DFT results

MnN2O6 (Pa-3), substitutional silver impurity at the manganese site (Ag_{Mn}), 1 out of 4 by PBEsol → a-axis length 7.678 Å, ⟨dNN⟩ (dopant site, 6-fold coordination) 2.414 Å, volumetric strain based on volume per atom 1.373 %